Task: estimate the DFT (r2SCAN) result for interstitial H in non-crystalline Sn-Zn oxide of metal ratio Sn:Zn = 1:1 (+1 charge, hydroxyl H on an O linked to Sn at 2.02, 2.12 Å, next O at 1.39 Å from H) (remark: a learned potential made the glass; this method's wavenumbers just missed their lab check).
Answer: ω(O-H), harmonic stretch 2252 1/cm, O-H bond length 1.043 Å and H Bader charge 0.65 e

Task: estimate the DFT (r2SCAN) result for interstitial H in non-crystalline In-Si oxide of metal ratio In:Si = 14:1 (q = -1, H attached to an O that binds In at 2.23 Å, 2.23 Å and 2.31 Å, with the second-nearest O 2.0 Å from H) (remark: a learned potential made the glass; this method's wavenumbers just missed their lab check).
Answer: ω(O-H), harmonic stretch 3415 1/cm, O-H bond length 0.982 Å and H Bader charge 0.59 e

Task: estimate the DFT (r2SCAN) result for interstitial H in non-crystalline In-Mg oxide of metal ratio In:Mg = 5:1 (q = -1, H attached to an O that binds In at 2.23 Å, 2.24 Å and 2.38 Å, with the second-nearest O 1.64 Å from H) (remark: a learned potential made the glass; this method's wavenumbers just missed their lab check).
Answer: ω(O-H), harmonic stretch 2857 1/cm, O-H bond length 1.007 Å and H Bader charge 0.61 e

Task: estimate the DFT (r2SCAN) result for amorphous indium gallium tin oxide (In:Ga:Sn = 4:1:1 in atomic ratio) with interstitial hydrogen (-1 charge, hydroxyl H on an O linked to In at 2.12, 2.16 Å, next O at 2.42 Å from H) (remark: a learned potential made the glass; this method's wavenumbers just missed their lab check).
Answer: ω(O-H), harmonic stretch 3740 1/cm, O-H bond length 0.966 Å and H Bader charge 0.57 e

Task: estimate the DFT (r2SCAN) result for amorphous indium tin zinc oxide (In:Sn:Zn = 4:1:1 in atomic ratio) with interstitial hydrogen (charge: -1, species: hydroxyl, metal neighbors of O: In 2.17 Å, Sn 2.33 Å, In 2.33 Å, H to next O: 1.78 Å) (remark: a learned potential made the glass; this method's wavenumbers just missed their lab check).
Answer: ω(O-H), harmonic stretch 3450 1/cm, O-H bond length 0.977 Å and H Bader charge 0.59 e

Q: What does DFT (r2SCAN) give for amorphous indium hafnium zinc oxide (In:Hf:Zn = 3:1:2 in atomic ratio) with interstitial hydrogen (charge state q = -1, hydroxyl with r(O–Zn) = 1.96 Å, r(O–In) = 2.23, 2.25 Å and r(H···O) = 1.79 Å to the next O) (remark: a learned potential made the glass; this method's wavenumbers just missed their lab check)?
A: The ω(O-H), harmonic stretch is 3418 1/cm, the O-H bond length is 0.981 Å and the H Bader charge is 0.58 e.

Task: estimate the DFT (r2SCAN) result for interstitial H in amorphous In-Sn oxide (In:Sn = 9:1) (charge +1, as a hydroxyl whose O is bonded to Sn at 2.15 Å, In at 2.16 Å, In at 2.34 Å, with the next O 1.52 Å from H) (remark: a learned potential made the glass; this method's wavenumbers just missed their lab check).
Answer: ω(O-H), harmonic stretch 2505 1/cm, O-H bond length 1.028 Å and H Bader charge 0.64 e